Formula & Symmetry & Theory & Remark & AlN–InN mixing energy (F-43m endmembers as reference) [meV per atom] \\
\hline
ordered Al0.5In0.5N & P-4m2 & PBE & doubtful: it includes the strain energy of another functional's geometry & 61.87 \\
Al3InN4 & P-43m & HSEsol & doubtful: it includes the strain energy of another functional's geometry & 52.11 \\